Calculated properties

At the DFT (PBEsol) level, a gallium-on-aluminum substitution (next to 8 Al and 6 Mo) in tetragonal Mo4Al3 (I4/mmm, #139) (1 out of 15) shows a density of states within about 0.4 eV of the Fermi level of 0.542 states/eV per atom.
According to SevenNet-0 (machine-learned potential), a neutral native selenium interstitial in trigonal Hf3Zr2S9Se (P3m1, #156) (45-atom simulation cell, with respect to the elemental phases) (remark: doubtful: it includes the strain energy of another functional's geometry) has a formation energy of 1.47 eV.
At the HSE06 hybrid DFT level, neutral antisite gallium on the copper sublattice in tetragonal Sc2CuGa2 (P4/mbm, #127) (30 atoms/cell) shows a density of states within about 0.4 eV of the Fermi level of 0.432 states/eV per atom.
At the HSE06 hybrid DFT level, a neutral titanium monovacancy (12-fold site) in hexagonal Ti5Co (P63/mmc, #194) (36 atoms/cell) (remark: doubtful: the average over energy may be far from the value at the Fermi level itself, and can even change the other way) shows a density of states within about 0.4 eV of the Fermi level of 0.760 states/eV per atom.
At the optB88-vdW level, Ta2WMoO11 (R3m) (remark: doubtful) shows a hole mass (harmonic mean over directions) of 2.029 m_e.
According to PBEsol+DMFT, tetragonal HfVAu4(101) surface (P4/mmm, #123) (6.4 Å thick) has a largest lasting moment of a d shell in the paramagnet of 0.458 μB, a largest instantaneous moment of a d shell of 1.875 μB and a mass enhancement of the quasiparticles of 1.239.
According to r2SCAN meta-GGA, orthorhombic ordered In0.2Ga0.8Sb(100) surface (Imm2, #44) (6.6 Å thick) has an electron affinity of 4.49 eV.
According to DFT (PBEsol), monoclinic TiNbSi4(001) surface (C2/m, #12) (14.3 Å thick) has a density of states within about 0.2 eV of the Fermi level of 0.449 states/eV per atom.